crystal & functional & remark & distance to the nearest W atom (at the easiest hop's saddle) [Å] & height above the clean surface's outermost atom (at the easiest hop's saddle) [Å] & Bader charge (at the easiest hop's saddle) [e] & magnitude of its Hirshfeld spin moment (at the easiest hop's saddle) [μB] \\
\hline
Cl adatom on W(100) & r2SCAN+rVV10 & the slab's magnetism may be an artefact & 2.45 & 1.92 & -0.67 & 0.00 \\